otherwise clean Ge(001)-2×1 under −3.0% in-plane strain, reaction PH2* → PH* + H* (decomposition of an adsorbed fragment; the group's H moves to a surface Ge atom that is two bonds from its site, and its P atom bonds to a surface Ge atom that is two bonds from its site) at the two atoms of one dimer (Ge-PH2 and Ge-H), in-plane supercell area 2.41 nm²; transition-state theory on RPBE//r2SCAN+rVV10 (remark: r2SCAN+rVV10 missed its lab check on barriers; may be too high, as neighbouring dimers tilt alike at a saddle); log10(k/s⁻¹) at 300 °C 3.4; log10(k/s⁻¹) at 400 °C 4.9; log10(k/s⁻¹) at 500 °C 5.9
α-quartz SiO₂(10-10) carrying 7.6 vicinal silanols per nm² of surface, reaction O-H* + InMe3 → O-InMe2* + CH4 (first ligand exchange), in-plane supercell area 1.31 nm²; transition-state theory on HSE06-D3(BJ)//r2SCAN+rVV10 (remark: r2SCAN+rVV10 missed its lab check on barriers); base-10 logarithm of the rate constant (s⁻¹) at 300 °C, with the adsorbed state as the initial state 8.9; base-10 logarithm of the rate constant (s⁻¹) at 400 °C, with the adsorbed state as the initial state 9.4